additional N atom in a-Ta75Si25, mean across supercells
functional: r2SCAN
remark: not checked against measurements; a learned potential made the glass
ZPE correction to the permeation activation energy, relative to gaseous N2: 0.00 eV

an extra F atom in amorphous Ru37Ta37N26, mean over cells
functional: r2SCAN
remark: not checked against measurements; a learned potential made the glass
ZPE correction to the permeation activation energy, relative to gaseous F2: 0.02 eV